Calculated properties

With HSE06, we obtain for As1 B4 N1 P2 (No. 6) a computed band gap of 0.96 eV.
With DD-r2SCANH, we obtain for SiCl4 (I-43m) (at 1 GPa) a computed band gap of 9.59 eV.
Calculations on MnCo4In3 (R-3m) (+1.5% biaxial strain in the (0001) plane) with r²SCAN yield a computed band gap of 0.00 eV.
Calculations on Na2 Ni1 O3 (No. 12) (keeping the Na2PdO3 lattice) with vdW-DF3-opt2 yield a computed band gap of 0.50 eV.